Within harmonic transition-state theory on rev-vdW-DF2, the reaction Ru(cyclo[C(C(CH3)2)CHCHC(CH3)CHCH])(chd)* → Ru(chd)* + cyclo[C(C(CH3)2)CHCHC(CH3)CHCH]* on Ru(0001) (chd: 1,3-cyclohexadiene) (remark: this method missed its lab check on barriers; the path may not begin at the reactant's pose; no saddle was found on the path) is found to have a log10 of the reverse rate coefficient in s⁻¹ per surface site at 300 °C, for unit coverages of the reacting species of 4.4.
Within r²SCAN, substitutional As on the F site in tetragonal magnesium fluoride (remark: this charge state isn't settled) is found to have a Bader charge on As for defect charge state q = -2 of -2.17 e.
Substitutional Al on the C site in 4H-silicon carbide (polytype 4H, C h-site, defect charge +1, spin 2S = 2, no carrier-phonon scattering, N_def = 1×10²⁰ cm⁻³, orientational average) was studied in r²SCAN + T-matrix and Boltzmann transport (remark: this method missed its lab check on dopants that give free carriers; the defect's scattering is probably a little low; leaves out scattering by the defect's spin or reorientation), where its phonon thermal conductivity at 300 K with defect-induced force-constant changes but no mass difference equals 168 W/m-K.
Mg-Zr co-doped wurtzite GaN with 25% Mg and 25% Zr on the cation sites (cell and ions relaxed to zero stress, single Ga₂₄Mg₁₂Zr₁₂N₄₈ SQS cell) was studied in GGA-PBEsol (remark: not checked against measurements), where its longitudinal sound velocity v33^D equals 6.39 km s⁻¹.